Calculated properties

* sphalerite-type CdTe, substitutional tantalum on the cadmium site, M_tot = 1 μ_B at q = +2, M_tot = 2 μ_B at q = +1: HSE06 + one-dimensional multiphonon theory (remark: other routes probably dominate; such values missed their lab check badly, and real capture can be far faster) direct non-radiative multiphonon capture cross-section for holes at 450 K, defect initially in charge state +1 3.5e-22 cm², hole capture coefficient Cp at 300 K by direct multiphonon capture, initial charge state +1 1.8e-15 cm³/s, activation energy of the hole capture cross section near 300 K for charge state +1 0.07 eV